Relaxed structures from a DFT study of the aqueous equilibrium [Pt(OH)4(H2O)2] + C5H8O2 ⇌ [Pt(C5H7O2)(OH)3(H2O)2] + H2O; ligand, in any protonation state: acetylacetonate

They can include metastable forms and fragments. Learned potentials proposed many of the starting structures.

A dissolved species (5 C, 12 H, 6 O and 1 Pt atoms, singlet), relaxed in B3LYP-D4 in a continuum of water:
24
pbc="F F F"
Pt -0.924 1.146 0.428
C -0.494 -2.159 -2.287
C -0.187 -1.21 -1.165
O -1.047 -0.261 -1.032
C 0.956 -1.407 -0.374
C 1.403 -0.626 0.704
C 2.673 -0.993 1.417
O 0.823 0.423 1.174
H -0.585 -1.593 -3.228
H 0.277 -2.932 -2.393
H -1.469 -2.636 -2.098
H 1.575 -2.264 -0.634
H 3.139 -1.888 0.988
H 2.452 -1.165 2.483
H 3.376 -0.147 1.361
O -2.626 1.874 -0.281
O 0.176 2.367 -0.897
O -1.894 -0.02 1.671
O -0.864 2.592 1.784
H -0.43 2.797 -1.53
H -2.828 2.642 0.278
H -2.834 0.139 1.48
H -1.29 2.225 2.576
H 0.619 3.095 -0.424

A dissolved species (5 C, 14 H, 7 O and 1 Pt atoms, singlet), relaxed in B3LYP-D4 in a continuum of water:
27
pbc="F F F"
Pt -1.097 -0.493 0.381
C 1.795 2.283 1.164
C 1.521 0.908 0.633
O 2.216 -0.056 0.936
C 0.357 0.797 -0.337
C 0.738 0.409 -1.758
C 1.717 -0.7 -2.005
O 0.235 1.036 -2.683
H 2.633 2.274 1.872
H 2.02 2.952 0.315
H 0.886 2.68 1.643
H -0.164 1.759 -0.397
H 2.726 -0.345 -1.735
H 1.706 -0.98 -3.066
H 1.501 -1.568 -1.369
O 0.155 -2.002 0.837
O -1.431 -1.346 -1.524
O -2.522 0.864 -0.069
O -0.865 0.3 2.166
O -2.723 -1.818 1.147
H 1.051 -1.621 0.875
H -2.232 -0.975 -1.937
H -1.576 -2.307 -1.46
H -2.355 1.662 0.455
H -0.246 -0.29 2.628
H -2.512 -2.132 2.043
H -3.535 -1.29 1.247

A dissolved species (5 C, 12 H, 6 O and 1 Pt atoms, singlet), relaxed in B3LYP-D4 in a continuum of water:
24
pbc="F F F"
Pt 0.069 1.036 -1.131
C 0.975 0.31 3.01
C 0.523 0.052 1.602
O 0.579 1.085 0.837
C 0.088 -1.231 1.231
C -0.376 -1.652 -0.026
C -0.816 -3.074 -0.222
O -0.474 -0.923 -1.082
H 0.904 -0.588 3.635
H 0.362 1.115 3.446
H 2.018 0.667 2.993
H 0.106 -1.988 2.012
H -0.204 -3.535 -1.014
H -0.729 -3.661 0.699
H -1.861 -3.084 -0.571
O 0.518 2.963 -1.26
O -1.91 1.549 -0.605
O 1.917 0.545 -1.561
O -0.424 1.017 -3.051
H 1.47 2.997 -1.45
H -2.464 1.609 -1.406
H -1.949 2.431 -0.191
H 1.93 0.441 -2.527
H -0.25 1.918 -3.368

A dissolved species (5 C, 12 H, 6 O and 1 Pt atoms, singlet), relaxed in B3LYP-D4 in a continuum of water:
24
pbc="F F F"
Pt 1.039 -1.128 0.237
C 0.373 3.067 -0.405
C 0.088 1.598 -0.285
O 1.117 0.889 0.024
C -1.213 1.118 -0.503
C -1.667 -0.209 -0.423
C -3.112 -0.522 -0.686
O -0.953 -1.24 -0.135
H 1.152 3.224 -1.169
H -0.524 3.639 -0.671
H 0.776 3.436 0.552
H -1.962 1.865 -0.759
H -3.54 -1.026 0.196
H -3.692 0.38 -0.913
H -3.18 -1.227 -1.53
O 2.986 -1.159 0.627
O 0.602 -0.875 2.287
O 0.988 -3.097 0.498
O 1.377 -1.333 -1.685
H 3.317 -0.26 0.471
H 1.398 -0.572 2.764
H 0.378 -1.74 2.68
H 1.91 -3.383 0.587
H 2.34 -1.443 -1.76

A dissolved species with 12 outer waters (5 C, 36 H, 18 O and 1 Pt atoms, singlet), relaxed in B3LYP-D4 in a continuum of water:
60
pbc="F F F"
Pt -0.018 -0.367 -0.336
C 0.572 -3.322 -3.382
C 0.821 -2.511 -2.145
O -0.058 -1.594 -1.941
C 1.932 -2.787 -1.334
C 2.318 -2.119 -0.161
C 3.561 -2.535 0.568
O 1.697 -1.137 0.392
H 0.537 -2.651 -4.255
H 1.344 -4.086 -3.533
H -0.415 -3.805 -3.303
H 2.575 -3.602 -1.658
H 4.059 -3.38 0.078
H 3.299 -2.805 1.603
H 4.251 -1.678 0.621
O -1.732 0.398 -1.021
O 1.154 0.9 -1.452
O -1.053 -1.697 0.719
O -0.084 0.883 1.214
H 0.652 1.375 -2.195
H -1.662 1.379 -1.033
H -1.74 -1.193 1.187
H 0.541 0.564 1.903
H 1.627 1.604 -0.894
O -0.145 2.151 -3.346
H -0.678 2.699 -2.725
H -0.782 1.462 -3.648
O 1.563 -0.089 3.272
H 1.323 0.229 4.155
H 1.206 -1.013 3.204
O -2.014 0.104 -3.694
H -1.973 0.117 -2.699
H -2.89 0.453 -3.915
O 0.47 -2.539 2.82
H -0.099 -2.279 2.048
H -0.149 -2.842 3.501
O -0.096 3.515 0.966
H -0.747 3.798 1.647
H -0.067 2.521 1.066
O -3.976 0.038 0.399
H -3.149 0.108 -0.155
H -4.143 -0.913 0.478
O 3.608 1.13 1.867
H 4.144 1.617 2.51
H 2.92 0.668 2.401
O 2.438 2.687 -0.053
H 2.864 2.169 0.678
H 1.738 3.213 0.381
O -1.567 3.224 -1.267
H -2.368 3.767 -1.237
H -1.041 3.453 -0.454
O -2.53 -3.213 -1.036
H -1.995 -2.682 -0.396
H -2.162 -2.959 -1.896
O -2.462 1.114 2.501
H -3.115 0.757 1.859
H -1.593 0.985 2.039
O -2.238 3.833 2.729
H -2.4 2.855 2.691
H -2.075 4.026 3.665

A dissolved species with 12 outer waters (5 C, 38 H, 19 O and 1 Pt atoms, singlet), relaxed in B3LYP-D4 in a continuum of water:
63
pbc="F F F"
Pt 0.424 -0.674 0.674
C 3.543 1.908 0.88
C 3.145 0.496 0.578
O 3.774 -0.466 1.008
C 1.94 0.331 -0.331
C 2.222 -0.342 -1.661
C 3.072 -1.574 -1.739
O 1.753 0.163 -2.677
H 4.387 1.94 1.581
H 3.816 2.407 -0.066
H 2.678 2.455 1.286
H 1.508 1.312 -0.554
H 4.119 -1.291 -1.541
H 2.999 -2.014 -2.741
H 2.784 -2.302 -0.971
O 1.605 -2.213 1.251
O -0.111 -1.716 -1.037
O -0.861 0.805 0.192
O 0.929 0.306 2.327
O -1.207 -1.701 1.781
H 2.525 -1.887 1.226
H -0.721 -1.247 -1.7
H -0.596 -2.556 -0.768
H -0.492 1.676 0.457
H 1.413 -0.331 2.877
H -0.791 -2.107 2.589
H -1.858 -1.014 2.079
O -0.859 0.557 -5.045
H -0.174 0.1 -5.555
H -0.384 1.29 -4.575
O -1.776 -0.8 -2.816
H -1.403 -0.381 -3.63
H -2.327 -0.095 -2.404
O -4.9 1.194 0.523
H -4.213 1.01 1.209
H -5.255 2.067 0.75
O 1.186 -4.714 0.422
H 1.408 -3.789 0.723
H 1.353 -5.279 1.191
O -2.889 1.289 -1.429
H -2.127 1.075 -0.822
H -3.679 1.286 -0.842
O 0.433 -2.834 3.581
H 0.326 -3.794 3.659
H 1.033 -2.697 2.798
O -1.345 -3.856 -0.107
H -1.575 -3.338 0.687
H -0.506 -4.322 0.137
O -0.135 3.35 1.188
H -0.828 3.976 0.928
H -0.395 3.04 2.085
O -2.73 0.519 2.081
H -2.094 0.708 1.333
H -2.345 1.038 2.816
O 0.417 2.446 -3.53
H -0.288 2.852 -2.972
H 0.852 1.757 -2.985
O -0.782 1.962 3.508
H -0.133 1.287 3.16
H -0.477 2.195 4.397
O -1.704 3.621 -2.193
H -2.226 2.834 -1.896
H -1.459 4.08 -1.376
